* fcc Rh(111) / 4 atomic planes of W2N (fcc metal with ordered N in half of its octahedral holes)(001) / fcc Rh(111) junction, listed from the bottom up, matched at 15:5:15 surface cells, strained by up to 2%, each crystal's close-packed rows turned from the last one's by 4° then 4°, the two leads aligned: r2SCAN meta-GGA (remark: an idealized interface; a layer is distorted or partly rebuilt; a lower structure may exist) interlayer spacing (between the W2N and the upper Rh) 2.33 Å, shortest N-Rh distance (between the W2N and the upper Rh) 2.52 Å, shortest W-Rh distance (between the W2N and the upper Rh) 2.36 Å
* IGZO (InGaZnO<sub>4</sub>) in P2/m, No. 10, pair made of a vacant gallium site and a hydrogen interstitial, Ga and Zn ordered in rows, charge -1, spin 1/2, about C1 symmetry, nucleus: Ga with 5 O at 1.86 to 2.18 Å, 1.89 Å from the atom with the most spin: HSE06 hybrid DFT (remark: this charge is never the stable one; the isotropic part lacks core polarization) principal ⁶⁹Ga hyperfine value (smallest in size) -89.0 MHz, principal ⁶⁹Ga hyperfine value (middle in size) -90.0 MHz, principal ⁶⁹Ga hyperfine value (largest in size) -92.2 MHz
* bare Mo(110) surface, C atom (in C4O4W; bonded to O and W, and to 3 Mo of the surface; one of 3 alike) of the adsorbed product of the step W(CO)5* → W(CO)4* + CO* (earlier: W(CO)6 dissociates at its bond to CO), coverage 0.89 per nm²: RPBE ΔSCF on r²SCAN+rVV10 geometries (remark: its lab check passed, but had no case like this; the product may have lower forms) core-level C 1s binding energy (from the Fermi level, calibrated to one measured line) 284.61 eV
* N solute atom at the [1-10]-axis Σ11 symmetric tilt CSL boundary on the (113) plane of fcc Rh, one solute atom per 0.84 nm²: RPBE (remark: only its sign in r2SCAN was checked against measurements) Rice-Wang change in the work of separation per solute atom (negative if embrittling) (solute left where the cleavage finds it) -1.56 eV
* bare Cu(111), Si atom (in C3H9Si; bonded to 3 C, and to 2 Cu of the surface) of the adsorbed product of the step SiMe3(NMe2) → SiMe3* + NMe2*, coverage 1.14 per nm²: r²SCAN ΔSCF on r²SCAN+rVV10 geometries (remark: not checked against measurements; the product may have lower forms) core-level Si 2p3/2 binding-energy shift (relative to Si bonded to N and 3 C in gaseous SiMe3(NMe2), after adding the adsorbate-free surface's work function) -1.48 eV, initial-state part of the Si 2p3/2 shift (relative to Si bonded to N and 3 C in gaseous SiMe3(NMe2), after adding the adsorbate-free surface's work function) 1.29 eV, final-state (screening) part of the Si 2p3/2 shift (relative to Si bonded to N and 3 C in gaseous SiMe3(NMe2), after adding the adsorbate-free surface's work function) -2.77 eV
* tungsten carbide (WC) in P-6m2, No. 187, O randomly substituted for C, 11.8 per 100 lattice sites, or 24% of the C sites, atoms at rest, averaged over directions: LDA + Kubo-Greenwood on PBEsol geometries (remark: not checked against measurements) residual resistivity 68.9 μΩ cm, residual resistivity per defect concentration 5.9 μΩ cm per % of sites
* HCl adsorbed on the clean, buckled-dimer Si(100)-p(2×2) surface, coverage 0.85 per nm², intact: RPBE-D3//r²SCAN+rVV10 (remark: the same calculation in r2SCAN+rVV10 missed its lab check; at best metastable, as a reacted form is lower in r2SCAN+rVV10) adsorption energy (negative if bound) -0.32 eV
* disilicon dinitride oxide (Si<sub>2</sub>N<sub>2</sub>O) in Cmc2<sub>1</sub>, No. 36, pair made of fluorine substituting for oxygen and a vacant nitrogen site, charge +1, spin 1/2, about C1 symmetry, nucleus: N with 3 Si at 1.70 to 1.71 Å, 1.7 Å from the atom with the most spin: HSE06 hybrid DFT (remark: this charge is never the stable one) isotropic ¹⁴N hyperfine coupling a 18.2 MHz, axial ¹⁴N hyperfine coupling b (A∥ = a + 2b) 2.21 MHz, quadrupole coupling eQVzz/h of ¹⁴N -2.26 MHz, field-gradient asymmetry η 0.06, net spin on the atom (in its Voronoi cell) 0.044 electrons, net s spin on the atom (in its PAW sphere) 0.006 electrons
* Sn–H bond cleavage on electron attachment to gas-phase SnH giving H⁻ and neutral Sn: ωB97M-V//ωB97X-D3(BJ) (remark: not checked against measurements; an atom's spin-orbit lowering may be too small) thermochemical threshold energy at 0 K 1.79 eV
* ruthenium aluminide (RuAl) in Pm-3m, No. 221, molybdenum on a ruthenium site at an antiphase domain boundary lying on (110), with a shift of 1/2[1-11], after sliding sideways from the ideal structure: r2SCAN meta-GGA (remark: not checked against measurements; the reference site may not be converged) segregation energy (on the site nearest the fault plane, negative if bound) -0.339 eV
* hydroxylated monoclinic ZrO2(-111), with 4.5 bridging OH per nm², reaction O-H* + MoO2Cl2 → O-MoO2Cl* + HCl (first ligand exchange), 1.33 nm² cell: transition-state theory on RPBE//r²SCAN+rVV10 (remark: r2SCAN+rVV10 missed its lab check on barriers) log10 of the rate constant of crossing the barrier in s⁻¹ (from the adsorbed state, 100 °C) 11.8, log10 of the rate constant of crossing the barrier in s⁻¹ (from the adsorbed state, 200 °C) 12.0, log10 of the rate constant of crossing the barrier in s⁻¹ (from the adsorbed state, 300 °C) 12.1, log10 of the rate constant of crossing the barrier in s⁻¹ (from the adsorbed state, 400 °C) 12.2
* first intermediate in the cleavage of the Si–Ge bond of the SiGe cluster model SiH(GeH<sub>3</sub>)<sub>2</sub>-GeH<sub>3</sub> by HF<sub>2</sub>⁻ in water, 3 further explicit waters, etchant at 1 mol/L, associative path; at this point: adduct: ωB97M-V/SMD//B3LYP-D4 Si-Ge Wiberg bond order (bond to the leaving group) 0.96, intrinsic atomic orbital charge on the central Si 0.49 e, intrinsic atomic orbital charge on the leaving Ge 0.18 e, Si-F Wiberg bond order (new bond) 0.30
* wurtzite-type Ga<sub>0.75</sub>Sc<sub>0.25</sub>N with boron substituted on 8.33% of the cation sites, stress-free, one quasi-random Ga32Sc12B4N48 cell, uniform polarization reversal through the layered hexagonal structure: DFT-LDA (remark: the same calculation in r2SCAN+rVV10 missed its lab check; real films switch at far lower fields) intrinsic coercive field from the path's steepest slope (forward) 23.3 MV/cm, intrinsic coercive field from the path's steepest slope (backward) 27.4 MV/cm
* amorphous In-Zn oxide (In:Zn = 1:3), Zn atom (bonded to 3 O and 1 H; to 4 O without the defect; 1.65 Å from the defect) at an O vacancy holding two H (charge 0; as two H on metals; the missing O was bonded to 1 In and 3 Zn; nearest metals Zn at 2.1 Å, Zn at 2.1 Å, Zn at 2.3 Å, In at 2.3 Å and Zn at 3.2 Å): r2SCAN meta-GGA (remark: not checked against measurements; a learned potential made the glass; with the core hole its sign may differ) initial-state Zn 1s binding-energy shift (relative to its element's mean in the defect-free film) 0.27 eV, initial-state Zn 1s binding-energy shift (relative to the same atom without the defect) 0.42 eV
* amorphous Al2O3 with 7.2 OH per nm², N atom (in C10H31N5Ta; bonded to 2 C and Ta; one of 4 alike) of reacted Ta(NMe2)5 (turned into C10H31N5Ta (with H from the slab, on O)), coverage 0.45 per nm²: r²SCAN ΔSCF on r²SCAN+rVV10 geometries (remark: its lab check passed, but had no case like this; one small patch, and a learned potential made the glass; the surface is metastable, as it has a lower form; other products may be lower) core-level N 1s binding energy (from the vacuum level of the adsorbate-free surface, calibrated to one measured line) 402.90 eV
* loss of one H atom from adsorbed CH<sub>2</sub>CHCHCHCCH to the surface, forming CHCHCHCHCCH* and H*, on Al-terminated CuAl<sub>2</sub>(001) (θ phase): RPBE//rev-vdW-DF2 (remark: not checked against measurements) reaction energy (each species adsorbed separately) -0.02 eV
* amorphous HfO<sub>2</sub> substrate with 6.7 OH sites per square nanometer bearing the surface-bound MoOCl<sub>3</sub> and Cl fragments of a dissociated MoOCl<sub>4</sub> molecule, reaction MoOCl3* + H2 → MoHCl3(OH)* (with further changes of bonds), 1.19 nm² cell, gas at 10 Pa: transition-state theory on optB88-vdW//r²SCAN+rVV10 (remark: not checked against measurements; one patch of a glass that a learned potential made; other bonds change too; the precursor's own reaction is doubtful; the reference surface relaxed to a lower form; with estimated vibrations) log10 of the rate constant of the reaction from the adsorbed state in s⁻¹ (250 °C) -8.3
* (1,5-cyclooctadiene)(ethylcyclopentadienyl)iridium adsorbed on Ir(111), with a quarter layer of O in fcc hollows (2×2), coverage 0.98 per nm², intact: r²SCAN+rVV10 net Bader charge on the adsorbate 0.40 e, work function change on adsorption -1.95 eV
* methyl-terminated amorphous SiO<sub>2</sub> with residual OH (2.8 Si-CH<sub>3</sub> and 1.4 OH per nm²), a model of SiOCH, reaction OH* + toluidine → C7H8N* + H2O (toluidine = p-toluidine), 1.45 nm² cell, gas at 10 Pa: transition-state theory on ωB97M-V//r²SCAN+rVV10 (remark: not checked against measurements; one patch of a glass that a learned potential made; the slab may have a lower form) Arrhenius activation energy of desorption of the gaseous product (250 °C) 0.22 eV, log10 of the rate constant of desorption of the gaseous product in s⁻¹ (250 °C) 12.3
* isolated slab with 6 metal-atom layers built from bulk ferroelectric Pca21 ZrO<sub>2</sub> in the (100) orientation, polar axis c, 1×2 cell, bare, doped with 1 Ti for Zr per 51 Å² cell, dopants in the second cation layer: r²SCAN on r²SCAN+rVV10 geometries (remark: not checked against measurements; the doped film is only metastable) solution energy (taking up rutile TiO2 and giving off monoclinic ZrO2) 0.025 eV per Ti, change on doping in the vacuum-level step (face near the dopants minus far face) -0.02 eV
* interstitial O in amorphous In2O3, at a site where it rests at charge 0 as a peroxide ion, with O bonded to In at 2.13 Å, In at 2.21 Å, and O bonded to In at 2.18 Å, In at 2.28 Å: HISS (remark: a learned potential made the glass; not checked against measurements, and a related check on crystals missed; one site in one model) transition level below conduction band (0/-2) 0.77 eV, transition level above valence band (0/-2) 2.11 eV
* the gas-phase protolysis InCp + HCOOH → In(HCOO) + CpH: PBE0-D3(BJ)//ωB97X-D3(BJ) reaction enthalpy at 298 K 4.6 kJ/mol
* amorphous In-Ga-Zn oxide (In:Ga:Zn = 2:1:3), O atom (bonded to 2 In and 2 Zn at 2.01 to 2.49 Å), defect-free, quenched sample 1: r²SCAN with semicore states (remark: such values missed their lab check; a learned potential made the glass) quadrupole coupling C_Q of ¹⁷O -2.81 MHz
* parallel-plate capacitor of wurtzite-type AlN(0001) with both Ir(001) plates grounded, 8 cation planes thick, fcc Ir strained to fit the film, abrupt single-domain model: HSE06 band edges on the r²SCAN+rVV10 line-up (remark: this method missed its lab check) electron barrier (interface that the polarization points away from) 3.21 eV, electron barrier (interface that the polarization points toward) 3.76 eV, hole barrier (interface that the polarization points away from) 2.48 eV, hole barrier (interface that the polarization points toward) 1.93 eV